Si: the Si(001) surface with 1 Ge, 1 O, 1 Si and 3 H added, structure 51b20d was studied in PBEsol, where its energy from the start equals -0.50 eV.